Simulation summary

[a mean-field microkinetic model on rev-vdW-DF2 (worse than guessing on published processes)] Al3Sc film growth from ScCl3–AlH3(N(CH3)3) thermal ALD cycles on Al3Sc(111) terminated by both aluminum and scandium, doses: 10 Pa for 2 s then 100 Pa for 10 s, with 5 s purges (remark: this model missed its lab check; some by-products' volatility is assumed; saturation is unsure, as dense layers rebuild the surface; the cycles deposit an excess of the co-reactant's metal, off the film's composition, with solid AlN favoured; the co-reactant alone keeps depositing its own metal): net Al deposition per ALD cycle at 400 °C = 3300 atoms/nm², net Sc deposition per ALD cycle at 400 °C = 3.5 atoms/nm²
[a mean-field microkinetic model on rev-vdW-DF2 (worse than guessing on published processes)] CoAl thermal ALD (CpCo(CO)2 → AlI3 → H2) on Al/Co-terminated CoAl(110), doses: 10 Pa for 2 s then 100 Pa for 10 s then 100 Pa for 10 s, with 5 s purges (remark: this model missed its lab check; the model has no sink for the precursor's carbon, so any that stays limits growth; no growth of CoAl, with solid C favoured; that may be false, as this functional puts deposition too far uphill; not yet steady): net Al deposition per ALD cycle at 200 °C = 0.0089 atoms/nm², net Co deposition per ALD cycle at 200 °C = 0.00 atoms/nm²
[a mean-field microkinetic model on r²SCAN+rVV10//rev-vdW-DF2 (worse than guessing on published processes)] thermal ALD of NiAl on Al/Ni-terminated NiAl(110) from NiCp(NO), then AlCl3, then H2, doses: 10 Pa for 2 s then 100 Pa for 10 s then 100 Pa for 10 s, with 5 s purges (remark: this model missed its lab check; the model has no sink for the precursor's carbon, so any that stays limits growth; saturation is unsure, as dense layers rebuild the surface; no growth of NiAl, with solid AlN favoured; that may be false, as this functional puts deposition too far uphill): net Al deposition per ALD cycle at 100 °C = 0.00 atoms/nm², net Ni deposition per ALD cycle at 100 °C = 0.00 atoms/nm², net Al deposition per ALD cycle at 200 °C = 0.00 atoms/nm², net Ni deposition per ALD cycle at 200 °C = 0.00 atoms/nm²
[a mean-field microkinetic model on optB88-vdW//rev-vdW-DF2 (worse than guessing on published processes)] thermal ALD cycle Ru(CO)5 → purge → AlH(CH3)2 → purge for RuAl on the Al-terminated (100) surface of RuAl, doses: 10 Pa for 2 s then 100 Pa for 10 s, with 5 s purges (remark: this model missed its lab check; growth from the precursor alone may be false; the model has no sink for the precursor's carbon, so any that stays limits growth; some by-products' volatility is assumed; the cycles deposit an excess of the co-reactant's metal, with solid Al2O3 favoured; the co-reactant alone keeps depositing its own metal): net Al deposition per ALD cycle at 300 °C = 3.9 atoms/nm², net Ru deposition per ALD cycle at 300 °C = 0.00 atoms/nm²
[a mean-field microkinetic model on rev-vdW-DF2 (worse than guessing on published processes)] thermal ALD of CuAl2 on Al-terminated θ-CuAl2(001) from [CuCl]3, then Al(N(CH3)2)3, then H2, doses: 10 Pa for 2 s then 100 Pa for 10 s then 100 Pa for 10 s, with 5 s purges (remark: this model missed its lab check; growth from the precursor alone may be false; saturation is unsure, as dense layers rebuild the surface; self-limited growth, off the film's composition): net Al deposition per ALD cycle at 100 °C = 0.00 atoms/nm², net Cu deposition per ALD cycle at 100 °C = 9.9 atoms/nm²
[a mean-field microkinetic model on RPBE//rev-vdW-DF2 (worse than guessing on published processes)] thermal ALD of TiAl on Al-terminated γ-TiAl(110) from Ti(N(CH3)2)2Cl2, then Al(CH3)3, then H2, doses: 10 Pa for 2 s then 100 Pa for 10 s then 100 Pa for 10 s, with 5 s purges (remark: this model missed its lab check; growth from the precursor alone may be false; the model has no sink for the precursor's carbon, so any that stays limits growth; saturation is unsure, as dense layers rebuild the surface; no growth of TiAl, with solid TiC favoured; that may be false, as this functional puts deposition too far uphill): net Al deposition per ALD cycle at 100 °C = 0.00 atoms/nm², net Ti deposition per ALD cycle at 100 °C = 0.00 atoms/nm²
[a mean-field microkinetic model on rev-vdW-DF2 (worse than guessing on published processes)] thermal ALD of IrAl on Al/Ir-terminated IrAl(110) from IrCp(CO)2, then AlH3(N(CH3)3), doses: 10 Pa for 2 s then 100 Pa for 10 s, with 5 s purges (remark: this model missed its lab check; the model has no sink for the precursor's carbon, so any that stays limits growth; by-products leave only because the model's crowding weakens their binding; the cycles deposit an excess of the co-reactant's metal, off the film's composition, with solid C favoured; the amount may depend on the film's assumed reach; the co-reactant alone keeps depositing its own metal): net Al deposition per ALD cycle at 400 °C = 4.5e+06 atoms/nm², net Ir deposition per ALD cycle at 400 °C = 7.5 atoms/nm²